DFT results

O-site vacancy in a low-density amorphous InGaZnO₄ model (5.24 g/cm³) (mean over O[2Ga+1Zn] environments) was studied in r²SCAN (remark: a learned potential made the glass; not checked against measurements), where its relative site energy versus the average O site (q = +2) equals 0.32 eV.